non-crystalline HfO2 with 6.7 surface OH groups per square nanometer, reaction O-H* + Hf(NO3)4 → O-Hf(NO3)3* + HNO3 at a full inhibitor layer of aniline (bound by aniline + OH* → C6H6N* + H2O; 4.2 per nm²), surface cell area 1.19 nm², p = 10 Pa by transition-state theory on optB88-vdW//r²SCAN+rVV10 (remark: not checked against measurements; a surface atom is drawn up, over an unknown barrier; from a constrained structure, not a true saddle; one patch of a glass that a learned potential made; the top may be a constrained point on the way into the layer; with estimated vibrations) => log₁₀ of the net reaction rate per surface site (s⁻¹) at 150 °C, side reactions ignored -20.6, log₁₀ of the net reaction rate per surface site (s⁻¹) at 250 °C, side reactions ignored -17.0, log₁₀ of the net reaction rate per surface site (s⁻¹) at 350 °C, side reactions ignored -14.8
clean tungsten (110) surface, WF6 adsorbed on a full inhibitor layer of aniline (bound by aniline → C6H6N* + ½ H2; 2.7 per nm²), 1.48 nm² surface unit cell by optB88-vdW//r²SCAN+rVV10 (remark: not checked against measurements; the adsorbed precursor is ionized, so this holds only at about one per cell) => adsorption energy for molecular (undissociated) adsorption, negative if favorable -1.21 eV
clean molybdenum (110) surface, reaction [C6H5N]H* + Ta(NtBu)(NMe2)3 → [C6H5N]Ta(NtBu)(NMe2)2* + HNMe2 (Ta(NtBu)(NMe2)3 = (tert-butylimido)tris(dimethylamido)tantalum) at a full inhibitor layer of aniline (bound by aniline → C6H6N* + ½ H2; 2.6 per nm²), surface cell area 1.54 nm², p = 10 Pa by transition-state theory on r²SCAN+rVV10 (remark: not checked against measurements; with estimated vibrations) => log₁₀ of the net reaction rate per surface site (s⁻¹) at 150 °C, side reactions ignored -11.3, log₁₀ of the net reaction rate per surface site (s⁻¹) at 250 °C, side reactions ignored -10.4, log₁₀ of the net reaction rate per surface site (s⁻¹) at 350 °C, side reactions ignored -9.7
clean ruthenium (0001) surface, reaction C6H5S* + H2O → PhSH + OH* at a full inhibitor layer of benzenethiol (bound by PhSH → C6H5S* + ½ H2; 1.9 per nm²), 1.57 nm² surface unit cell by r²SCAN+rVV10 => Bader net atomic charge of the reacting S at the saddle point 0.00 e, Bader net atomic charge of the reacting O at the saddle point -1.14 e, Bader net atomic charge of the reacting H at the saddle point 0.14 e
clean copper (111) surface, reaction CoCp(CO)2 → Co(CO)2* + C5H5* (CoCp(CO)2 = dicarbonyl(cyclopentadienyl)cobalt) at a full inhibitor layer of aniline (bound by aniline → C6H6N* + ½ H2; 5.4 per nm²), less one molecule per cell,, 1.48 nm² surface unit cell by r²SCAN+rVV10 (remark: not checked against measurements; a product has no bond to the surface, and might desorb; the inhibitors move aside, over an unknown barrier) => reaction energy before product desorption, relative to the separated reactants 1.65 eV
bare TiN(100), H2 adsorbed on a full inhibitor layer of diethyl sulfide (bound by Et2S → C2H5S* + C2H5*; 2.2 per nm²), 1.78 nm² cell by r²SCAN+rVV10 => minimum H(molecule)–Ti(surface) distance 2.20 Å, Bader net charge of the adsorbate -0.02 e
disordered RuO2 layer on Ru(0001), with 3.8 OH per nm² (a model of ruthenium's native oxide), reaction O-H* + Ru(tmm)(CO)3 → O-Ru(CO)3(tmm·H)* (Ru(tmm)(CO)3 = tricarbonyl(trimethylenemethane)ruthenium) at a full inhibitor layer of bis(dimethylamino)dimethylsilane (bound by SiMe2(NMe2)2 + H* → SiC4H12N* + C2H7N; 1.9 per nm²), less one molecule per cell,, 1.57 nm² surface unit cell by optB88-vdW//r²SCAN+rVV10 (remark: not checked against measurements; from a constrained structure, not a true saddle; its electronic state is in doubt; one patch of a glass that a learned potential made; the true top may be higher) => transition-state level, with the zero of energy at the separated reactants -0.12 eV, ΔETS = ETS(with inhibitor) − ETS(without inhibitor), best site on each surface 0.07 eV
amorphous MoO3 with an OH density of 4.1 nm⁻², as a model of native Mo oxide, reaction Ru(EtCp)2 → C14H17Ru* + H* (by C-H scission; Ru(EtCp)2 = bis(ethylcyclopentadienyl)ruthenium) at a full inhibitor layer of pyridine (bound by pyridine → C5H4N* + H*; 2.0 per nm²), 1.46 nm² surface unit cell by rev-vdW-DF2//r²SCAN+rVV10 (remark: not checked against measurements; a higher saddle may lie on the way; a structure isn't fully relaxed; from a constrained structure, not a true saddle; its electronic state is in doubt; one patch of a glass that a learned potential made) => transition-state level, with the zero of energy at the separated reactants 2.66 eV, ETS − EIS, with the adsorbed state as initial state (IS) 3.63 eV, ΔETS = ETS(with inhibitor) − ETS(without inhibitor), best site on each surface 2.40 eV